DFT results

r2SCAN+rVV10 gives the reaction O-AlMeCl* + N2O → O-AlCl(OMe)* + N2 (oxidant's insertion; following O-H* + AlMe2Cl → O-AlMeCl* + CH4; the grafted Al is bonded to one O and one OH of the surface) on α-cristobalite SiO₂(101) surface with 4.9 single silanol groups/nm² (simulation box cross-sectional area: 1.63 nm2) a highest occupied level of the slab (before the step, relative to vacuum) of -7.32 eV, a lowest unoccupied level of the slab (before the step, relative to vacuum) of -1.82 eV, a change in the cell's outward dipole (at the transition state, from the surface before the step) of 0.14 e Å and a Hirshfeld charge of the reacting Al atom (at the transition state) of 0.42 e.

r²SCAN predicts that interstitial oxygen close to the interface of SiO₂ with the (112̄0) face of 4H-SiC (0.6 Å into amorphous SiO₂ from interface 1, bonded to 2 Si at charge +2 and to 2 Si at charge -2, E_F at the VBM of 4H-SiC, relative to O₂ molecules) (remark: one site in one model; its rebonding leaves an atom further out short of a bond; its depth differs with its charge; not checked against measurements) has a formation energy (charge -1) of 0.55 eV.

r²SCAN predicts that an isolated [100] wire in vacuum, 0.46 nm in diameter, of niobium (Im3̄m, #229) (periodic cell containing 3 atoms) (remark: magnetic here, unlike the bulk, perhaps spuriously; functionals differ widely on its moments; another spin state competes) has a density of states at the Fermi level of 0.871 states/(eV atom).

rev-vdW-DF2//r2SCAN+rVV10 predicts that the etch step *NH + HF(g) → F (on 1 Al) + *NH-H (HF splitting its H-F bond) on OH/H-terminated AlN(101̄0) (OH on every top Al, H on every top N) (periodic surface cell, 0.93 nm² in area) (remark: not checked against measurements; the surface is metastable, as it has a lower form) has an activation barrier (from the adsorbed state) of 1.81 eV, a transition-state energy (relative to the separated reactants) of 1.09 eV and a reverse barrier of 0.14 eV.

LAK on r2SCAN geometries gives an H atom (neighbours Zn at 1.64 Å (which has 3 O), Zn at 1.72 Å (3 O); nearest O at 2.30 and 2.62 Å) at interstitial H (charge -1; as H on metal; nearest metals Zn at 1.6 Å, Zn at 1.7 Å, Zn at 3.1 Å, Zn at 3.5 Å and Ga at 3.5 Å) in amorphous gallium zinc oxide with an atomic Ga:Zn ratio of 1:5 (remark: such values missed their lab check, which had only other elements; a learned potential made the glass; usually not the lowest form at this charge; includes a lasting rearrangement of the glass) a quadrupole coupling C_Q of ²H of 0.045 MHz and a field-gradient asymmetry η of 0.87.

PBEsol on r2SCAN geometries predicts that interstitial Mg in amorphous W₄N (relaxation started from the biggest holes in the network, averaged over sites) (remark: not checked against measurements; a learned potential made the glass; the glass settled further at some sites) has a solution energy (against bulk Mg) of 1.28 eV.

r2SCAN+rVV10 gives a cluster of 6 Sn atoms on W(110) precovered with 0.5 ML of O at threefold sites in a (2×1) pattern (lowest-energy flat-lying configuration) (remark: the flat form isn't level) a shortest Sn-Sn distance within the cluster of 2.93 Å, a shortest distance to a surface O atom of 2.14 Å, a net Bader charge on the cluster of 1.46 e, a net Hirshfeld spin moment on the cluster of 0.0 μB and an adhesion energy against the free cluster frozen in this shape (positive if bound) of 10.57 eV.

r²SCAN gives hafnium-site tungsten in hafnium oxide (Pca2₁, #29) (total spin moment of 2 μB in the -2 charge state and 1 μB in the -3 charge state) (remark: one charge is never the lowest (negative U); such energies were too low in their lab check) a vertical photoionization energy (electron release from charge -3) of 1.86 eV and a vertical emission energy if radiative (hole capture at charge -3) of 3.08 eV.